DFT results

| Compound | Symmetry | Method | Remark | Enthalpy of mixing ΔH_mix from the P312 end members RbGaGeBr6 and RbGaGeCl6 [meV/atom] |
|---|---|---|---|---|
| RbGaGeBr5Cl | P1, #1 | TPSSh | doubtful: it includes the strain energy of another functional's geometry | 0.297 |